Computed values

1. Cd0.875Zn0.125GeAs2 (I-42d, no. 122), randomly substituted solid solution: r2SCAN+rVV10 ΔHf -0.1 eV atom⁻¹